Computed values

Calculations on a film with its surfaces parallel to the (11-20) planes of Y4C2Te (thickness t ≈ 7 Å (ordered-cell indices), S substitution at the outermost Te sites) with GGA-PBEsol yield a ⟨dNN⟩ of 2.373 Å, a thickness between the outermost atoms of 5.702 Å and a distance from a substituent to the closest unsubstituted atom of the slab of 2.793 Å. With r²SCAN+D3(BJ), we obtain for Bi substituting for Se in Nb2Pt3S8Se2 (P-3m1) (1 in 6) a density of states N(E) averaged over approximately EF ± 0.4 eV of 0.334 states/eV per atom. Calculations on monoclinic Ba3RuPd4Au4 (P2, #3) with PET-OMat-S (machine-learned potential) yield a heat of formation of -0.38 eV/atom. Calculations on the (100) surface of CdHg2Zn2Te5 (I-4m2) (4.5 Å film) with HISS yield a calculated band gap of 2.53 eV. With MS1, we obtain for a neutral Al vacancy (site 1 of 6) in GaAl6P3As4 (Imm2) (28-atom cell, from the pure elements) (remark: doubtful: it includes the strain energy of another functional's geometry) a ΔEf of 4.50 eV. With PBEsol+DMFT, we obtain for a Sn_P center in triclinic MgMn2P2O8F2 (P-1, #2) (sublattice concentration 1/4) a maximum dynamically screened moment of a d shell in the paramagnetic state of 3.958 μB and a largest instantaneous d-electron local moment of 4.031 μB. With PET-OMat-S (machine-learned potential), we obtain for orthorhombic ScTaNi4Ga2 (Amm2, #38) a cell volume per atom of 14.1 Å^3/atom. Calculations on a neutral Br vacancy in a sheet of H3OBr (35-atom cell) with r²SCAN (remark: doubtful) yield an ionisation energy of 4.59 eV. With GGA-PBEsol, we obtain for a neutral F interstitial in LiVF4 (Cmmm) (24-atom cell, from the pure elements) a ΔEf of -1.63 eV. With GGA-PBEsol, we obtain for a tetragonal ZrWCoSi2(100) slab (I-4m2, #119) (t_film = 5.6 Å) a total magnetic moment per atom of 0.09 Bohr magnetons per atom. Calculations on rhombohedral Al7P3As4 (R3m, #160) with r²SCAN yield an a-axis lattice constant of 3.954 Å and a c-axis length of 67.80 Å. Calculations on monoclinic SbVO4 (P2_1/c, #14) with WC (remark: not the ground state) yield a total magnetic moment per atom of 0.32 Bohr magnetons per atom.